Calculated properties

Compound & Space group & System & Theory & Remark & Result & experiment \\
\hline
monoclinic In2Zr3Te6 (indium zirconium telluride) & C2/m, No. 12 & - & DFT (r2SCAN) & - & mean free path above which phonons carry half of the heat at 300 K (Boltzmann transport, r²SCAN) 6.2 nm; four-phonon (4ph) share of scattering among the phonons responsible for heat transport at 300 K from the Peierls–Boltzmann equation in r2SCAN 15.1 % & - \\
Zn5Se4S & R3m & temperature: 900, carriers: holes, doping: 19 & AMSET, without screening, in r²SCAN with spin-orbit coupling & - & hole mobility at 900 K (AMSET) 6 cm²/Vs; Seebeck coefficient calculated with AMSET at 900 K and a hole concentration of 10¹⁹ cm⁻³ 454 μV/K; peak thermoelectric power factor (PF) for holes calculated with AMSET at 900 K 10.3 μW/(cm K²) & - \\
monoclinic Ba2Ag2ThSe5 (barium silver thorium selenide) & C2/m, No. 12 & - & r²SCAN+rVV10 & - & calculated density 6.51 g/cm³; energy above the convex hull of competing phases -7 meV/atom; atomisation energy per atom 4.71 eV/atom & - \\
cubic Sc4GeTe3 & Pm-3m, No. 221 & - & DFT (r2SCAN) & - & V/N 24.3 Å3/atom & - \\
coesite (SiO2) & - & - & r²SCAN+rVV10 & - & calculated E_gap 6.51 eV & SiO2 (amorphous, fused silica): band gap = 9.0 eV (298 K) \\
Cu2B2SeS3 & C2 & - & DFT (r2SCAN) & - & calculated E_g^dir 1.80 eV & - \\
tetragonal Cu2MoSe4 (copper molybdenum selenide) & I-42m, No. 121 & - & r²SCAN+rVV10 & - & shear modulus 20 GPa; tensile modulus 49 GPa & - \\
AcPtGe3 & I4mm & - & r²SCAN+rVV10 & - & bulk modulus K 106 GPa & - \\
Sm(OH)3 & P63/m & - & hybrid DFT (HSE06) & 4f levels left out & calculated E_g^dir 5.50 eV & - \\
orthorhombic SrCuScSe3 (strontium copper scandium selenide) & Cmcm, No. 63 & - & DFT (r2SCAN) & - & λ (r2SCAN, 0.1 holes/atom) 0.20; r2SCAN logarithmically averaged phonon energy ħω_log at a doping of 0.1 holes per atom 12.2 meV; r2SCAN-based critical temperature for superconductivity in anisotropic theory under p-type doping of 0.1 holes per atom 0.0 K; superconducting critical temperature T_c at a hole concentration of 0.1 per atom in r2SCAN 0.0 K & - \\
trigonal Ta2N (tantalum nitride) & P-31m, No. 162 & - & Eliashberg theory (on r²SCAN's linear response, with PBEsol's spin-orbit correction) & - & λ × mean-squared phonon energy from r2SCAN (SOC correction included, if any) 274 meV²; Allen-Dynes logarithmic average frequency ω_ln (r2SCAN, any SOC correction included) 16.6 meV & - \\
orthorhombic K2ZnO2 (potassium zinc oxide) & Ibam, No. 72 & - & TASK & - & calculated E_gap 4.26 eV & - \\
orthorhombic CdGaSbTe & Pmn2_1, No. 31 & gap: HSE06, wavelength: 589, thickness: 500 & r²SCAN with independent particles and HSE06's gap & - & spread of the absorption onset energy E_onset between polarisations 0.16 eV; absorption coefficient at 589 nm 13.66 per μm; photovoltaic efficiency limit for an absorber thickness of 500 nm 27.0 %; high-frequency dielectric constant ε_∞ in the independent-particle approximation 10.35 & - \\
monoclinic SrPd2Bi2 intermetallic & P2_1/m, No. 11 & (103) facet & r²SCAN+rVV10 & - & workfunction 3.89 eV & - \\
geikielite (MgTiO3) & R-3, No. 148 & - & G₀W₀@r²SCAN, with spin-orbit coupling where it matters, at 300 K & - & valence-band density of states mass from G₀W₀ 15.97 mₑ & - \\
monoclinic PbTa2O6 (lead tantalum oxide) & C2/c, No. 15 & - & DFT (r2SCAN) & - & r2SCAN-BTE κ_l ∥ a at 300 K 3.01 W/(m·K); lattice contribution to the thermal conductivity along b at 300 K (Boltzmann transport, r2SCAN meta-GGA) 4.37 W/(m·K); lattice thermal conductivity κ_L in the c direction at 300 K from the phonon BTE with the r2SCAN functional 5.02 W/(m·K); mean free path above which phonons carry half of the heat at 300 K (Boltzmann transport, r²SCAN) 34.2 nm; r2SCAN-BTE orientationally averaged lattice thermal conductivity at 300 K in the isotopically pure limit 4.15 W/(m·K); four-phonon (4ph) share of scattering among the phonons responsible for heat transport at 300 K from the Peierls–Boltzmann equation in r2SCAN 6.8 % & - \\